Calculated properties

G0W0@r2SCAN run on Ag₃Zn₄Ga in No. 187, start: r²SCAN finished: excited-electron lifetime at 2 eV from one-shot GW = 16.0 fs, electron inelastic mean free path λ at 2 eV in the G0W0 approximation = 16.4 nm, G0W0 hole lifetime at 2 eV = 13.5 fs, G0W0 hole inelastic mean free path at 2 eV = 14.0 nm, electron inelastic mean free path λ at 5 eV in the G0W0 approximation = 4.1 nm
DFT-r2SCAN run on HfTi₄W₃ in No. 166 (remark: the magnetic order is undecided) finished: maximum local magnetic moment = 0.27 Bohr magnetons, μ0M = 0.10 T, absolute spin polarisation at the Fermi level = 2 %, energy gain of the FM state over the most stable alternative spin configuration = 0.1 meV per magnetic atom
r2SCAN+rVV10 run on Cs2Cd3Te4 in Pnma finished: total magnetic moment per atom = 0.00 μB per atom
DFT-r2SCAN run on Sn₃As₂Se in No. 71 finished: formation energy from the elements = -0.14 eV atom⁻¹
r2SCAN+rVV10 run on Ba₈Pb₃Bi₄PtO₂₄ in No. 148 finished: volumetric mass density = 8.31 g/cm³, E_hull (compound itself excluded from the hull) = 22 meV atom⁻¹, cohesive energy Ec = 4.79 eV atom⁻¹, electronic density of states at the Fermi level N(EF) = 0.26 per eV per atom
DFT-r2SCAN run on In₇GeO₁₂ in No. 148 finished: K0 = 167 GPa
DFT-r2SCAN run on Ca₄Ti₂Ta₃N₉ in No. 164 finished: volumetric mass density = 7.35 g/cm³, E_hull (compound itself excluded from the hull) = 43 meV atom⁻¹, cohesive energy Ec = 6.23 eV atom⁻¹, electronic density of states at the Fermi level N(EF) = 0.31 per eV per atom
DFT-r2SCAN run on Fe₂Sn₃Sb in No. 42 finished: volumetric mass density = 8.24 g/cm³, E_hull (compound itself excluded from the hull) = 161 meV atom⁻¹, cohesive energy Ec = 3.45 eV atom⁻¹, electronic density of states at the Fermi level N(EF) = 0.39 per eV per atom
DFT-r2SCAN run on zincblende GaN in No. 216 finished: volumetric mass density = 6.09 g/cm³, E_hull (compound itself excluded from the hull) = 7 meV atom⁻¹, cohesive energy Ec = 4.43 eV atom⁻¹; vs experiment: density 6.095 g/cm³ (zincblende); GaN (P63mc): cohesive energy 901 kJ/mol (heats of formation)
r2SCAN, for the best-conducting or the mean polarisation run on ZrTaC2 in R-3m (remark: above a zero of ε1 at 1.88 eV that is too damped to count) finished: ħω_p of the lowest plasmon (most conductive polarisation or polarisation average) = 17.61 eV
DFT-r2SCAN run on K4Na12In4GeTe12 in I23 finished: K0 = 17 GPa
DFT-r2SCAN run on TaO₂ in No. 29 finished: formation energy from the elements = -2.70 eV atom⁻¹
DFT-r2SCAN run on Sc₄Ti₃O₁₂ in No. 160 finished: formation energy from the elements = -3.50 eV atom⁻¹
DFT-r2SCAN run on HoAl₃ in No. 166 finished: K0 = 83 GPa
DFT-r2SCAN run on CaB₂C₄ in No. 40 finished: V/N = 11.3 Å³/atom
DFT-r2SCAN run on Na₁₆Al₈Ta₅Nb₃O₄₀ in No. 1, (01-2) slab finished: surface formation energy = 1.25 J/m^2
r2SCAN+rVV10 run on LaInSe₂ in No. 38 finished: calculated bandgap energy = 0.17 eV
DFT-r2SCAN run on Ti₂V₄C₅ in No. 12 finished: total magnetic moment per atom = 0.00 μB per atom
DD-r2SCANH run on AlSi₂P in No. 160 finished: DD-r2SCANH minimum direct gap minus fundamental gap = 0.87 eV
DFT-PBEsol run on ZrNb₂W in No. 225 finished: volumetric mass density = 10.81 g/cm³, E_hull (compound itself excluded from the hull) = 111 meV atom⁻¹, electronic density of states at the Fermi level N(EF) = 1.42 per eV per atom
DFT-HSE06 run on GeSbTe₃ in No. 162 finished: calculated minimum direct energy gap = 0.88 eV, volumetric mass density = 5.49 g/cm³, E_hull (compound itself excluded from the hull) = -13 meV atom⁻¹
DFT-HSE06 run on Zn₂Be₃Si₅N₁₀ in No. 33 finished: formation energy from the elements = -1.10 eV atom⁻¹
DFT (LDA) run on InGa₄N₅ in No. 82, compare: mixture finished: V_LDA = 11.76 Å³/atom, LDA formation energy = -0.622 eV atom⁻¹
DFT-HSE06 run on Si₃O₆S in No. 35 finished: calculated minimum direct energy gap = 1.80 eV
DFT-HSE06 run on Ba₃Pb₃TiNb₄O₁₈ in No. 160 finished: formation energy from the elements = -2.59 eV atom⁻¹
AMSET without the carriers' screening of phonons (r2SCAN's bands fitted to HSE06's, with spin-orbit coupling) run on ThZr6Ni7In3PbBi3 in R3, temperature: 900, bands: hse06, carriers: electrons, doping: 19 finished: AMSET thermopower at n = 10¹⁹ cm⁻³ and T = 900 K = -249 uV/K, (S²σ)_max (n-type, T = 900 K, AMSET) = 67.1 μW/(cm K²), (S²σ)_max along the best-performing axis (n-type, T = 900 K, AMSET) = 74.9 μW/(cm K²), best-to-worst-axis S²σ ratio at 900 K from AMSET, at the electron concentration that maximizes the best-axis S²σ = 1.4, zT_max (n-type, 900 K, assumed κ_lat) = 2.03
DFT-PBEsol run on SrCuZn₂ in No. 166 finished: total magnetic moment per atom = 0.00 μB per atom
DFT-HSE06 run on CaZr2O2N2 in Pnma finished: calculated bandgap energy = 3.78 eV
full matrix elements in PBEsol, on HSE06's bands run on zincblende SnSi, carriers: electrons finished: μe from full e–ph matrix elements = 820 cm²/Vs
DFT-r2SCAN run on LiTi₆N₈ in No. 225 finished: total magnetic moment per atom = 0.00 μB per atom
DFT-r2SCAN run on SiB₄O₈ in No. 9 finished: formation energy from the elements = -2.59 eV atom⁻¹
Boltzmann equation in PET-MAD, on a structure that the potential relaxed and DFT didn't run on LiTiPdIn in No. 216, temperature: 300 finished: mean phonon thermal conductivity κph at 300 K from the Peierls-Boltzmann equation with a learned interatomic potential = 4.94 W/mK, phonon thermal conductivity in the direction of highest conductivity at 300 K from Boltzmann transport calculations with an ML potential = 4.94 W/mK, min. principal κL (300 K, BTE, MLIP) = 4.94 W/mK, max/min LTC anisotropy at 300 K (MLIP-BTE) = 1.00, κL,avg (300 K, isotopically pure, BTE, MLIP) = 5.03 W/mK, mean relative phonon linewidth at 300 K (BTE, machine-learning potential) = 1.32 %